Q: What does HSE06 ΔSCF on r2SCAN geometries give for a Zn atom (neighbours O at 1.85, 1.93, 2.06 and 2.16 Å; nearest metal In at 2.98 Å; 2.73 Å from the defect) at interstitial H (charge +1; as a hydroxyl; nearest metals Zn at 2.6 Å, Zn at 2.6 Å, Zn at 2.7 Å, In at 2.9 Å and Ga at 3.1 Å) in amorphous phase of InGaZnO4 (270 K/ps quench) (remark: not checked against measurements; a learned potential made the glass; without the cell's charged background, about 0.2 eV higher per unit of positive charge)?
A: The Zn 2p binding energy relative to the average for zinc in the defect-free film is 0.24 eV.

Task: estimate the HSE06 ΔSCF on r2SCAN geometries result for a Zn atom (neighbours O at 1.97, 1.99, 2.00 and 2.05 Å; nearest metal Zn at 2.96 Å; 3.71 Å from the defect) at an O vacancy (charge +2; the missing O was bonded to 3 In and 1 Zn; nearest metals Zn at 1.7 Å, In at 2.6 Å, In at 2.7 Å, In at 2.8 Å and Zn at 3.2 Å) in non-crystalline In-Zn oxide of metal composition In:Zn = 1:3 (remark: not checked against measurements; a learned potential made the glass; includes a lasting rearrangement of the glass; without the cell's charged background, about 0.2 eV higher per unit of positive charge).
Answer: Zn 2p binding energy relative to the average for zinc in the defect-free film 0.31 eV